- orthorhombic KSrAsO₄ (P2₁2₁2₁): r2SCAN shifted to the HSE06 gap long-wavelength limit of the optical refractive index n_∞ 1.68, high-frequency dielectric constant ε_∞ 2.83, real part of the complex refractive index at 589 nm 1.70, Δn(λ → ∞) 0.004, birefringence at 589 nm 0.004, Abbe's number 58
- orthorhombic ZnSO₄ (Cmcm): r2SCAN shifted to the HSE06 gap long-wavelength limit of the optical refractive index n_∞ 1.69, high-frequency dielectric constant ε_∞ 2.85, real part of the complex refractive index at 589 nm 1.70, Δn(λ → ∞) 0.019, birefringence at 589 nm 0.018, Abbe's number 76 [lab value: ZnSO4 (zincosite): refractive index = 1.669 (at 589 nm)]